Q: What does r2SCAN give for Rb2ScInI4Br2 [P-1, no. 2]?
A: The cell length a is 7.777 Å, the b-axis lattice constant is 8.205 Å, the lattice parameter c is 8.507 Å, the volumetric mass density is 3.932 g/cm³ and the mean nearest-neighbour (NN) spacing is 2.982 Å.

Task: estimate the r2SCAN result for Sc6O [P-31m] (-1.5% uniaxial strain along [0001]).
Answer: cell length a 5.720 Å, lattice parameter c 5.139 Å, volumetric mass density 3.258 g/cm³, mean nearest-neighbour (NN) spacing 2.237 Å, smallest first-neighbour distance of oxygen 2.237 Å and maximum first-shell bond length around oxygen 2.237 Å